DFT results

Formula  Case  Functional  Remark  Initial-state In 1s binding-energy shift (relative to its element's mean in the defect-free film) [eV]  Initial-state In 1s binding-energy shift (relative to the same atom without the defect) [eV]
amorphous InGaZnO4 (cooled at 270 K/ps)  In atom (bonded to 4 O and 1 H; to 5 O without the defect; 2.06 Å from the defect) at an O vacancy holding one H (charge +1; as H on metal; the missing O was bonded to 2 In and 2 Zn; nearest metals In at 1.9 Å, In at 2.4 Å, Zn at 2.8 Å, Zn at 2.8 Å and Zn at 3.0 Å)  DFT (r2SCAN)  not checked against measurements; a learned potential made the glass; without the cell's charged background, about 0.2 eV higher per unit of positive charge; with the core hole its sign may differ  0.65  0.17